Simulation summary

## orthorhombic ZnWO<sub>3</sub>F<sub>2</sub> (Cmcm, No. 63), thulium incorporated on the zinc sublattice
DD-RSH-CAM results
remark: further charges may be stable; 4f levels left out
transition level ε(0/+) measured from the VBM: 5.69 eV
transition level ε(0/+) measured down from the CBM: 1.12 eV

## rhombohedral Zn<sub>4</sub>SeS<sub>3</sub> (R3m, No. 160), selenium on the zinc site, site 3a at 0 0 0.5
DD-RSH-CAM results
remark: further charges may be stable
transition level ε(+/2+) measured from the VBM: 0.23 eV
transition level ε(+/2+) measured down from the CBM: 3.11 eV
transition level ε(0/+) measured from the VBM: 0.65 eV
transition level ε(0/+) measured down from the CBM: 2.70 eV
transition level ε(-/0) measured from the VBM: 2.06 eV
transition level ε(-/0) measured down from the CBM: 1.28 eV